Q: What does PBEsol on HSE06 geometries give for F in an interstitial position paired with N replacing O in low quartz (silicon dioxide) (charge -1, spin 1/2, about C1 symmetry, nucleus: O with 2 Si at 1.59 to 1.72 Å, 2.5 Å from the atom with the most spin)?
A: The isotropic ¹⁷O HFCC is -10.2 MHz, the oxygen-17 anisotropic hyperfine constant b, defined by A∥ = a + 2b is -5.40 MHz, the CQ(¹⁷O) is -4.70 MHz and the integrated spin magnetization in the atom's Voronoi volume is 0.032 electrons.

Q: What does transition-state theory with Eckart tunneling on PW6B95-D3(BJ)//ωB97X-D3(BJ) give for the gas-phase oxidative addition CoCp(CO) + CH4 → CoH(CH3)Cp(CO) (remark: the same calculation in ωB97M-V missed its lab check on rates; needs a change of spin, so may be far slower; may be far slower at low pressure)?
A: The log10 k_HPL (singlet pathway, T = 100 °C, k in cm³/molecule/s) is -27.9, the log10 k_HPL (singlet pathway, T = 200 °C, k in cm³/molecule/s) is -24.9, the log10 k_HPL (singlet pathway, T = 300 °C, k in cm³/molecule/s) is -22.9 and the log10 k_HPL (singlet pathway, T = 400 °C, k in cm³/molecule/s) is -21.5.

Task: estimate the r2SCAN+rVV10 result for the reaction Si-H + H2 → Si-H + H2 of one molecule with one Si-H bond in amorphous hydrogenated silicon nitride (SiN:H) with 20 atomic percent hydrogen (simulation cell Si44N62H26) (at one 1.49 Å bond picked for a low transition state, with the attacked Si bonded to 1 H and 3 N, and the leaving H to 1 Si, with the molecule beside it, before it reacts) (remark: the glass is a bond-switching model).
Answer: Si–H distance for the scissile bond (attacked to departing atom) 1.49 Å, distance from the molecule-derived attacking H to the attacked Si site 3.93 Å, H(attacking)–H(transferred) distance 0.75 Å and d(H_leaving–H_transferred) 3.63 Å

Q: What does rev-vdW-DF2 give for Al(C2H5)(acac) adsorbed on Al-terminated θ-CuAl2(001) (acac: acetylacetonate) (remark: this method missed its lab check)?
A: The formation energy ΔEf with respect to solid aluminum and gaseous CH4, H2O and H2 is 3.13 eV.